First-principles data

Compound; System; Method; Remark; ¹⁷O C_Q [MHz]; Electric field gradient asymmetry parameter
amorphous multicomponent oxide with In, Ga and Zn cations in a mole ratio of 1:1:4; "O atom (bonded to 1 Ga and 3 Zn; 2.43 Å from the defect) at an O vacancy holding one H (charge -1; as H on metal; the missing O was bonded to 1 In and 3 Zn; nearest metals Ga at 1.5 Å, In at 1.8 Å, Zn at 2.5 Å, Zn at 2.6 Å and Zn at 3.3 Å)"; r2SCAN; "such values missed their lab check; a learned potential made the glass; metals trap two of the electrons, and in HSE06 such forms are almost never as stable as charge +1"; 1.21; 0.53